Computed values

## rhombohedral Se1 Te2 (space group R3m)
HSE06+D3 results
magnetic moment per atom: 0.00 μB per atom

## monoclinic C2 K1 N3 (space group C2/m)
HSE06+D3 results
magnetic moment per atom: 0.00 μB per atom

## K2Te2Se (space group Immm)
r2SCAN+rVV10 results
magnetic moment per atom: 0.00 μB per atom

## PbC4O4 (space group I4/mcm)
r2SCAN+rVV10 results
magnetic moment per atom: 0.00 μB per atom

## hexagonal Ag1 B4 Li2 Nb1 (space group P6̄m2)
r2SCAN+rVV10 results
magnetic moment per atom: 0.00 μB per atom

## tetragonal Mn1 Mo1 Pt2 (space group P4/mmm)
DFT-r2SCAN results
magnetic moment per atom: 0.00 μB per atom

## monoclinic B2 Rb2 Se7 (space group C2/c)
r2SCAN+rVV10 results
magnetic moment per atom: 0.00 μB per atom

## trirutile-type Li₂GeF₆
DFT-r2SCAN results
magnetic moment per atom: 0.00 μB per atom

## trigonal Be1 N1 O1 Sc1 (space group P3m1)
DFT-r2SCAN results
magnetic moment per atom: 0.00 μB per atom

## monoclinic Cl6 Hf1 K2 (space group P2₁/c)
DFT-r2SCAN results
magnetic moment per atom: 0.00 μB per atom

## tetragonal Cs1 Li1 Mo1 Se4 (space group I4̄)
r2SCAN+rVV10 results
magnetic moment per atom: 0.00 μB per atom

## trigonal Sb4 Sn5 Te3 (space group P3m1)
r2SCAN+rVV10 results
magnetic moment per atom: 0.00 μB per atom

## HfS (space group Fm-3m)
DFT-r2SCAN results
magnetic moment per atom: 0.00 μB per atom

## LiPd5Se (space group P4/mmm)
DFT-r2SCAN results
magnetic moment per atom: 0.00 μB per atom

## cubic O3 Pb2 Tl2 (space group I2₁3)
r2SCAN+rVV10 results
magnetic moment per atom: 0.00 μB per atom

## I-Cu₂WSe₄
DFT-r2SCAN results
magnetic moment per atom: 0.00 μB per atom

## rhombohedral As1 P1 Se6 Zn2 (space group R3)
r2SCAN+rVV10 results
magnetic moment per atom: 0.00 μB per atom

## monoclinic B2 Re1 Tc1 W2 (space group Cm)
DFT-r2SCAN results
magnetic moment per atom: 0.00 μB per atom

## orthorhombic Li1 Sb1 Sr1 (space group Pnma)
DFT-HSE06 results
magnetic moment per atom: 0.00 μB per atom

## YV3B2 (space group P6/mmm)
DFT-PBEsol results
magnetic moment per atom: 0.00 μB per atom

## monoclinic Au1 Ni1 Sr4 (space group P2₁/m)
DFT-r2SCAN results
magnetic moment per atom: 0.00 μB per atom

## trirutile ZnTa₂O₆
r2SCAN+D4 results
magnetic moment per atom: 0.00 μB per atom

## tetragonal Au2 H6 K1 Na1 (space group I4̄m2)
DFT-r2SCAN results
magnetic moment per atom: 0.00 μB per atom

## cubic Al1 P3 Th4 (space group Pm3̄m)
DFT-r2SCAN results
magnetic moment per atom: 0.00 μB per atom